Calculated properties

Crystal & Case & Theory & Remark & Result \\
\hline
amorphous InGaZnO$_4$ quenched at 270 K/ps & Zn atom (bonded to 4 O; 3.23 Å from the defect) at an O vacancy (charge +2; the missing O was bonded to 1 In, 1 Ga and 2 Zn; nearest metals In at 2.4 Å, Zn at 2.4 Å, Ga at 2.6 Å, Zn at 3.0 Å and Zn at 3.2 Å) & LAK on r2SCAN geometries & such values missed their lab check; a learned potential made the glass & quadrupole coupling C_Q of ⁶⁷Zn -20.6 MHz \\
amorphous InGaZnO_x (In/Ga/Zn molar ratio 1/3/6) & Zn atom (bonded to 4 O at 1.90 to 2.01 Å), non-defective cell, melt-quench realization 2 & LAK on r2SCAN geometries & such values missed their lab check; a learned potential made the glass & quadrupole coupling C_Q of ⁶⁷Zn 18.4 MHz \\
amorphous In-Zn oxide (In:Zn = 1:3) & Zn atom (bonded to 4 O at 1.93 to 2.02 Å) (the higher in coupling of 2 such), defect-free, quenched sample 1 & LAK on r2SCAN geometries & such values missed their lab check; a learned potential made the glass & quadrupole coupling C_Q of ⁶⁷Zn 17.4 MHz \\
amorphous In-Ga-Zn oxide (In:Ga:Zn = 1:1:2) & Zn atom (bonded to 4 O at 1.93 to 2.11 Å) (the lower in coupling of 2 such), defect-free, quenched sample 4 & HSE06 on r2SCAN geometries & such values missed their lab check; a learned potential made the glass & quadrupole coupling C_Q of ⁶⁷Zn -25.8 MHz \\
amorphous InGaZnO_x (In/Ga/Zn molar ratio 1/1/4) & Zn atom (bonded to 4 O at 1.91 to 2.00 Å), non-defective cell, melt-quench realization 4 & HSE06 on r2SCAN geometries & such values missed their lab check; a learned potential made the glass & quadrupole coupling C_Q of ⁶⁷Zn 22.9 MHz \\
amorphous InGaZnO_x (In/Ga/Zn molar ratio 1/2/1) & Zn atom (bonded to 4 O at 1.91 to 2.26 Å), non-defective cell, melt-quench realization 1 & LAK on r2SCAN geometries & such values missed their lab check; a learned potential made the glass & quadrupole coupling C_Q of ⁶⁷Zn 34.9 MHz \\
amorphous InGaZnO_x (In/Ga/Zn molar ratio 4/1/1) & Zn atom (bonded to 4 O; 3.76 Å from the defect) at interstitial H (charge -1; as H on metal; nearest metals In at 1.8 Å, Zn at 2.1 Å, In at 2.6 Å, Zn at 2.8 Å and In at 3.0 Å) & HSE06 on r2SCAN geometries & such values missed their lab check; a learned potential made the glass; usually not the lowest form at this charge & quadrupole coupling C_Q of ⁶⁷Zn -19.5 MHz \\
amorphous InGaZnO_x (In/Ga/Zn molar ratio 2/1/1) & Zn atom (bonded to 4 O at 1.91 to 2.14 Å), non-defective cell, melt-quench realization 4 & r²SCAN & such values missed their lab check; a learned potential made the glass & quadrupole coupling C_Q of ⁶⁷Zn -24.1 MHz; field-gradient asymmetry η 0.88 \\
amorphous In-Ga-Zn oxide (In:Ga:Zn = 4:2:3) & Zn atom (with a share of the trapped electrons; neighbours O at 1.95, 1.98 and 2.13 Å; nearest metal In at 2.72 Å; 1.77 Å from the defect) at an O vacancy (charge 0; the missing O was bonded to 3 In and 1 Zn; nearest metals Zn at 1.8 Å, In at 2.1 Å, In at 2.6 Å, In at 2.7 Å and Ga at 3.1 Å) & HSE06 on r2SCAN geometries & such values missed their lab check; a learned potential made the glass & quadrupole coupling C_Q of ⁶⁷Zn 18.5 MHz; field-gradient asymmetry η 0.71 \\
amorphous InGaZnO_x (In/Ga/Zn molar ratio 5/1/6) & Zn atom (bonded to 4 O at 1.89 to 2.00 Å), non-defective cell, melt-quench realization 4 & HSE06 on r2SCAN geometries & such values missed their lab check; a learned potential made the glass & quadrupole coupling C_Q of ⁶⁷Zn -14.3 MHz \\
amorphous InGaZnO_x (In/Ga/Zn molar ratio 2/1/2) & Zn atom (bonded to 4 O; 3.49 Å from the defect) at an O vacancy holding one H (charge +1; as H on metal; the missing O was bonded to 2 In and 2 Zn; nearest metals Zn at 1.8 Å, Zn at 1.9 Å, In at 2.2 Å, In at 2.6 Å and Ga at 3.4 Å) & r²SCAN & such values missed their lab check; a learned potential made the glass; the sign means little, as η is near 1 & quadrupole coupling C_Q of ⁶⁷Zn -9.1 MHz; field-gradient asymmetry η 0.99 \\
amorphous Ga-Zn-O with Ga:Zn = 1:2 & Zn atom (bonded to 4 O; 2.51 Å from the defect) at interstitial H (charge -1; as a hydroxyl; nearest metals Zn at 2.4 Å, Ga at 2.5 Å, Zn at 2.5 Å, Zn at 2.5 Å and Ga at 3.0 Å) & r²SCAN & such values missed their lab check; a learned potential made the glass; metals trap two of the electrons, and in HSE06 such forms are almost never as stable as charge +1 & quadrupole coupling C_Q of ⁶⁷Zn -15.6 MHz; field-gradient asymmetry η 0.17 \\